| Compound | Case | Theory | Remark | O 1s binding energy relative to the average for oxygen in the defect-free film [eV] |
|---|---|---|---|---|
| InGaZnO4 (amorphous, low density, 5.24 g/cm³) | O atom (neighbours Zn at 1.88 Å (which has 3 O), Zn at 1.89 Å (4 O), Zn at 2.08 Å (4 O), In at 2.17 Å (5 O)), quenched sample no. 1, free of defects | HSE06 ΔSCF on r2SCAN geometries | not checked against measurements; a learned potential made the glass | 0.37 |